DFT results

Crystal; Case; Functional; Remark; Surface energy σ (mean of both faces) [J m-2]; ΔE vs. bulk monoclinic (P21/c) [meV per cation]; Total energy of the corresponding bulk phase relative to the bulk m-phase (P21/c) [meV per cation]; Absolute value of the vacuum-level discontinuity across the film [eV]
t-ZrO2 (101) slab in vacuum (P42/nmc, 6 cation layers); clean (1×2) slab, indexed to a 3.6 Å × 3.6 Å × 5.2 Å cell; r²SCAN on r²SCAN+rVV10 geometries; not checked against measurements; 1.22; 367.5; 79.8; 0.00